Computed values

| compound | symmetry | case | theory | calculated band gap [eV] |
|---|---|---|---|---|
| Sc2Nb2AuAg | Cm | (010) surface, 4.5 Å film | DFT (PBE) | 0.00 |